{"formula": "reaction CCHC* → CHC* + C* on Ru(0001) precovered with 3.9 CN per nm²", "case": "1.02 nm² surface supercell", "xc": "optB88-vdW//rev-vdW-DF2", "remark": "the same calculation in rev-vdW-DF2 missed its lab check on clean surfaces' barriers", "activation barrier for the back reaction starting from separately adsorbed products [eV]": 0.85, "coverage-induced shift of the transition-state energy from its clean-surface value, both relative to the gas phase [eV]": 0.60}
{"formula": "P_Ti defect at a depth of 0.6 Å in Si/Ti-terminated C54-TiSi2(131)", "case": "unit cell with a < b < c, P leaves the site during geometry optimization", "xc": "rev-vdW-DF2", "remark": "run without spin, though it may be magnetic; metastable, as the impurity lies lower away from the site", "P height above the topmost atoms of the clean surface [Å]": -0.10, "shift of P from its lattice site [Å]": 1.11, "closest phosphorus–silicon contact distance [Å]": 2.19, "Bader charge on P [e]": -1.34, "maximum displacement of the host atoms [Å]": 0.97}
{"formula": "TiN(100) (clean surface)", "case": "reaction [C4H11O3Si]* + Ru(tmm)(CO)3 → [C4H11O3Si]Ru(tmm)(CO)2* + CO (Ru(tmm)(CO)3 = tricarbonyl(trimethylenemethane)ruthenium) at a full inhibitor layer of butyltrihydroxysilane (bound by Si(nBu)(OH)3 → SiC4H11O3* + ½ H2; 5.6 per nm²), 1.78 nm² surface unit cell", "xc": "rev-vdW-DF2//r²SCAN+rVV10", "remark": "not checked against measurements; from a constrained structure, not a true saddle; its electronic state is in doubt", "activation barrier from the adsorbed state [eV]": 8.42}
{"formula": "reaction Ru(CH2C(CH)CH2)* → Ru* + CH2C(CH)CH2* on Ru/Si-terminated CsCl-type RuSi(110)", "xc": "rev-vdW-DF2", "remark": "this method missed its lab check", "reaction barrier measured from the adsorbed reactant [eV]": 1.56}
{"formula": "interstitial hydrogen in amorphous indium gallium zinc oxide (In:Ga:Zn = 3:1:2)", "case": "model 7 (168 atoms/cell)", "xc": "DD-PBE0 + transition-state theory with r²SCAN prefactors", "remark": "a learned potential made the glass; the activation energy is too high, to judge by measurements", "log10(D [cm²/s]) (q = +1, T = 100 °C)": -19.3, "log10(D [cm²/s]) (q = +1, T = 200 °C)": -15.3, "log10(D [cm²/s]) (q = +1, T = 300 °C)": -12.7, "log10(D [cm²/s]) (q = +1, T = 400 °C)": -10.9}
{"formula": "Si-O bond-breaking step in wet etching of Zr silicate by aqueous OH⁻ (cluster model Si(OH)3-OZr(OH)3)", "case": "extra explicit waters: 3, etchant: 1 M, mechanism: associative", "xc": "r²SCAN-D4/SMD//B3LYP-D4", "remark": "this method missed its lab check; in ωB97M-V/SMD it lies below a neighboring minimum, so is no barrier from that side; includes the metal's uptake of water; the metal may hold too few waters; forms with a further bridge, which can be much lower, were left out", "Gibbs energy ΔG of transition state 2 (transfer of hydrogen) relative to the infinitely separated reactants at 25 °C [kJ/mol]": -9.6}
{"formula": "SiH2I2 on H-terminated Si(111), all top-layer Si dangling bonds capped by H", "case": "molecularly adsorbed at 0.87 per nm²", "xc": "r²SCAN+rVV10", "remark": "not checked against measurements", "adsorption energy, negative when adsorption is favourable [eV]": -0.30}
{"formula": "CaF2", "sg": "Fm-3m", "case": "interstitial H, in its lowest form at each charge", "xc": "hybrid DFT (HSE06)", "remark": "not checked against measurements", "(+1/-1) charge transition level above the VBM at -1.5% hydrostatic volume change [eV]": 6.040, "(+1/-1) charge transition level above the VBM at +1.5% hydrostatic volume change [eV]": 6.026, "defect level (+1/-1) above E_v with -2% biaxial strain in the (001) plane, in the energetically preferred orientation [eV]": 5.996, "defect level (+1/-1) above E_v with +2% biaxial strain in the (001) plane, in the energetically preferred orientation [eV]": 5.937, "defect level E(+1/-1) − E_v in the most stable orientation, uniaxially stressed along [110] to -1% strain [eV]": 6.043, "defect level E(+1/-1) − E_v in the most stable orientation, uniaxially stressed along [110] to +1% strain [eV]": 6.042}
{"formula": "amorphous InGaZnO_x (In/Ga/Zn molar ratio 5/1/6)", "case": "Zn atom (bonded to 4 O; 3.73 Å from the defect) at an O vacancy holding two H (charge 0; as two H on metals; the missing O was bonded to 3 In; nearest metals In at 2.0 Å, In at 2.4 Å, In at 2.5 Å, In at 2.6 Å and In at 3.1 Å)", "xc": "DFT (r2SCAN)", "remark": "not checked against measurements; a learned potential made the glass; includes a lasting rearrangement of the glass; with the core hole its sign may differ", "initial-state Zn 1s core-level shift (CLS) from the mean Zn binding energy in the defect-free film [eV]": 0.01, "initial-state Zn 1s core-level shift (CLS) from the same atom's binding energy in the pristine structure [eV]": -0.02}
{"formula": "A-type La2O3", "case": "silicon substitutional on lanthanum, charge -1, atom: O with 1 Si at 1.82 Å and 5 La at 2.59 to 2.97 Å, 1.8 Å from the defect", "xc": "HSE06 ΔSCF on r²SCAN geometries", "remark": "such values missed their lab check", "oxygen 1s core-electron binding energy minus its value at the same site in the defect-free lattice [eV]": 0.89, "O 1s core-level shift with respect to the site-averaged pristine bulk value [eV]": 0.63}
{"formula": "amorphous In2O3", "xc": "DFT (r2SCAN)", "remark": "a learned potential made the glass", "average Bader charge of In [e]": 1.93, "average Bader charge of O [e]": -1.29}
{"formula": "bare Mo(110) vs. a-TiO2 (4.1 OH/nm²)", "case": "initial uptake of bis(acetylacetonato)dioxomolybdenum with no inhibitor, at 10 Pa precursor", "xc": "transition-state theory on rev-vdW-DF2//r²SCAN+rVV10 (no better than guessing on published processes)", "remark": "this method missed its lab check on sticking probabilities; first steps on ideal surfaces, not a film's selectivity; one patch of a glass that a learned potential made; this approach missed its lab check on selectivity; uptake on Mo(110) may be too high", "base-10 logarithm of the uptake rate on Mo(110) relative to TiO2 at 150 °C": 0.6, "base-10 logarithm of the uptake rate on Mo(110) relative to TiO2 at 250 °C": 1.9, "base-10 logarithm of the uptake rate on Mo(110) relative to TiO2 at 350 °C": 2.8}
{"formula": "a-InGaZnO4 (low density, 4.75 g/cc)", "case": "O atom (bonded to 3 In; 3.41 Å from the defect) at an O vacancy (charge +2; the missing O was bonded to 1 In, 1 Ga and 1 Zn; nearest metals Ga at 2.1 Å, In at 2.5 Å, Zn at 2.5 Å, In at 3.3 Å and Ga at 3.4 Å)", "xc": "HSE06 on r²SCAN geometries", "remark": "such values missed their lab check; a learned potential made the glass", "¹⁷O NMR quadrupolar coupling parameter C_Q [MHz]": -4.57}
{"formula": "CHC + O → C2 + OH reaction with all species adsorbed on Ir(111)", "xc": "rev-vdW-DF2", "remark": "this method missed its lab check", "ΔE‡ from the separately adsorbed reactants [eV]": 1.63}
{"formula": "Ag", "sg": "Fm-3m", "case": "freestanding 0.44-nm-thick (110)-oriented thin film, 3-layer slab at 300 K, current in the [001] direction", "xc": "RPBE on rescaled r²SCAN geometries", "remark": "not checked against measurements", "ballistic conductance normalised to width [G₀/nm]": 5.02, "ballistic Landauer conductance per cross-sectional area G/A [×10¹⁵ S/m²]": 0.871, "ballistic conductance per area normalized to the bulk value": 1.06, "σ/σ_bulk in the constant relaxation time approximation with τ = τ_bulk": 0.899}
{"formula": "rutile SnO2", "sg": "P4_2/mnm", "case": "carbon substitutional on tin, q = 0, C displaced into an interstitial–vacancy-like geometry, n_def = 1 × 10²⁰ cm⁻³", "xc": "r²SCAN + T-matrix and Boltzmann transport", "remark": "this method missed its lab check", "mean phonon-defect scattering rate at 1.5 THz (mass perturbation only) [ns⁻¹]": 0.56, "mean phonon-defect scattering rate at 2 THz (mass perturbation only) [ns⁻¹]": 1.8, "mean phonon-defect scattering rate at 3 THz (mass perturbation only) [ns⁻¹]": 9.0, "mean phonon-defect scattering rate at 4 THz (mass perturbation only) [ns⁻¹]": 29, "mean phonon-defect scattering rate at 6 THz (mass perturbation only) [ns⁻¹]": 63, "mean phonon-defect scattering rate at 8 THz (mass perturbation only) [ns⁻¹]": 38}
{"formula": "gas-phase dissociation SiMe3(nPr) → SiMe3 + nPr", "xc": "r²SCAN-D4//ωB97X-D3(BJ)", "remark": "not checked against measurements", "bond dissociation energy at 0 K [eV]": 3.44}
{"formula": "hydroxylated α-cristobalite SiO2(101) (single silanols, 4.9 OH/nm²)", "case": "C atom (bonded to 3 H and Al; one of 5 alike) of intact adsorbed Al2Me6, surface coverage 0.61 nm⁻²", "xc": "PBEsol ΔSCF on r²SCAN+rVV10 geometries", "remark": "its lab check passed, but had no case like this; partly dissociated, with a bond stretched by over 18%", "C 1s core ionization energy (relative to the vacuum level of the surface with no adsorbate, calibrated using one experimental peak) [eV]": 288.77}
{"formula": "amorphous InGaZnO_x (In/Ga/Zn molar ratio 2/1/2)", "case": "O atom (bonded to 2 In and 1 Zn at 1.91 to 2.22 Å), pristine structure from quench run 1", "xc": "LAK on r²SCAN geometries", "remark": "such values missed their lab check; a learned potential made the glass", "¹⁷O NMR quadrupolar coupling parameter C_Q [MHz]": 2.86}
{"formula": "a-In-Zn-O (cation ratio In:Zn = 1:1)", "case": "O atom (bonded to 1 In and 3 Zn; 3.77 Å from the defect) at an O vacancy (charge +2; the missing O was bonded to 3 In and 1 Zn; nearest metals In at 2.1 Å, Zn at 2.5 Å, In at 2.6 Å, In at 2.6 Å and In at 3.5 Å)", "xc": "HSE06 on r²SCAN geometries", "remark": "such values missed their lab check; a learned potential made the glass; includes a lasting rearrangement of the glass", "¹⁷O NMR quadrupolar coupling parameter C_Q [MHz]": 5.56}
{"formula": "MgF2(110)", "case": "reaction Mg* + 2 F* + Sn(acac)2(g) → Mg vacancy + MgF(acac)(g) + SnF(acac)(g) at a top Mg atom (originally bonded to 5 F), 1.58 nm² cell", "xc": "rev-vdW-DF2//r²SCAN+rVV10", "remark": "r2SCAN+rVV10 missed its lab check on which materials etch", "energy change of the overall reaction per etched atom [eV]": 4.41}
{"formula": "wurtzite AlN alloyed with Zn and Ti at 16.7% and 16.7% of the cation sites, respectively", "case": "(0001) film, +3% epitaxial strain, one Al32Zn8Ti8N48 SQS supercell", "xc": "DFT (r2SCAN)", "remark": "not checked against measurements", "piezoelectrically stiffened longitudinal sound velocity along the c axis [km s⁻¹]": 8.37}
{"formula": "BBr3⁻/BBr3(py) DEA channel (gas phase, intact pyridine as the neutral fragment)", "case": "py: pyridine", "xc": "PBE0-D3(BJ)//ωB97X-D3(BJ)", "remark": "not checked against measurements", "thermodynamic threshold energy at 0 K [eV]": 0.32}
{"formula": "GaAs", "sg": "P6_3mc", "case": "cubic stacking inclusion, four layers thick, on (0001), two interfaces together, periodic repeat of 59 Å", "xc": "TASK on r²SCAN geometries", "remark": "not checked against measurements; a shift away from the gap comes only from the repetition", "calculated band gap reduction [eV]": 0.006, "valence-band offset relative to the perfect crystal (positive when the edge is higher) [eV]": -0.011, "CBM shift relative to the perfect crystal [eV]": -0.016}
{"formula": "gas-phase dissociation ZnMe(OMe) → Zn(OMe) + CH3", "xc": "PBE0-D3(BJ)//ωB97X-D3(BJ)", "remark": "not checked against measurements", "bond dissociation energy at 0 K [eV]": 3.12}
{"formula": "AlH2(N(CH3)3) adsorbate on W(110)", "xc": "RPBE//rev-vdW-DF2", "remark": "the same calculation in rev-vdW-DF2 missed its lab check; some starts fell apart, so it may be short-lived", "formation energy (reference phases: Al(s), CH4(g), NH3(g), H2(g)) [eV]": 0.92}
{"formula": "clean platinum (111) surface", "case": "MoCl5 adsorbed on a full inhibitor layer of bis(dimethylamino)dimethylsilane (bound by SiMe2(NMe2)2 → SiC6H17N2* + ½ H2; 1.2 per nm²), 1.67 nm² surface unit cell", "xc": "transition-state theory on rev-vdW-DF2//r²SCAN+rVV10", "remark": "not checked against measurements; its electronic state is in doubt; with estimated vibrations", "Arrhenius activation energy of molecular desorption at 400 °C [eV]": 2.95, "log10 of the molecular desorption rate constant in s⁻¹ at 250 °C": -10.3, "log10 of the molecular desorption rate constant in s⁻¹ at 400 °C": -4.0, "log10 of the molecular desorption rate constant in s⁻¹ at 550 °C": 0.1}
{"formula": "amorphous In-Ga-Zn oxide (In:Ga:Zn = 1:1:2)", "case": "O atom (bonded to 1 In and 2 Zn at 1.82 to 2.05 Å), defect-free, quenched sample 4", "xc": "r²SCAN with semicore states", "remark": "such values missed their lab check; a learned potential made the glass", "¹⁷O NMR quadrupolar coupling parameter C_Q [MHz]": 5.08}
{"formula": "amorphous HfO2 film surface with an areal OH density of 6.7/nm²", "case": "reaction O-H* + Hf(NMe2)4 → O-Hf(NMe2)3* + HNMe2 (Hf(NMe2)4 = tetrakis(dimethylamido)hafnium) at a full inhibitor layer of trimethoxy(phenyl)silane (bound by SiPh(OMe)3 + H* → SiC8H11O2* + CH4O; 2.5 per nm²), less one molecule per cell,, supercell area 1.19 nm², p_gas = 10 Pa", "xc": "transition-state theory on HSE06-D3(BJ)//r²SCAN+rVV10", "remark": "not checked against measurements; a higher saddle may lie on the way; a surface atom is drawn up, over an unknown barrier; an unconfirmed saddle; one patch of a glass that a learned potential made; the reference layer relaxed to a lower form; with estimated vibrations", "log10 of the net rate per site in s⁻¹ at 150 °C, ignoring competing reactions": -6.4, "log10 of the net rate per site in s⁻¹ at 250 °C, ignoring competing reactions": -6.1, "log10 of the net rate per site in s⁻¹ at 350 °C, ignoring competing reactions": -5.9}
{"formula": "AlNi", "sg": "Pm-3m", "case": "rhodium substitutional on aluminum", "xc": "LAK + defect scattering theory", "remark": "not checked against measurements", "residual resistivity per atomic percent in the dilute limit [μΩ cm per at.%]": 8.41}
{"formula": "amorphous InGaZnO_x (In/Ga/Zn molar ratio 1/2/1)", "case": "O atom (bonded to 1 In and 2 Ga; 3.19 Å from the defect) at interstitial H (charge +1; as a hydroxyl; nearest metals Ga at 2.4 Å, Ga at 2.4 Å, Ga at 2.7 Å, Ga at 2.8 Å and Ga at 3.2 Å)", "xc": "LAK on r²SCAN geometries", "remark": "such values missed their lab check; a learned potential made the glass; includes a lasting rearrangement of the glass", "¹⁷O NMR quadrupolar coupling parameter C_Q [MHz]": 5.00}
{"formula": "thermal ALD of Mo on Mo(110) from Mo(C6H6)(CO)3, then NH3", "case": "doses: 10 Pa for 2 s then 100 Pa for 10 s, with 5 s purges", "xc": "a mean-field microkinetic model on r²SCAN+rVV10//rev-vdW-DF2 (worse than guessing on published processes)", "remark": "this model missed its lab check; the model has no sink for the precursor's carbon, so any that stays limits growth; no growth of Mo, with solid C favoured; that may be false, as this functional puts deposition too far uphill; the precursor alone deposits more if its residues can form a compound", "net Mo growth per cycle at 300 °C [atoms/nm²]": 0.00, "net Mo growth per cycle at 400 °C [atoms/nm²]": 0.035}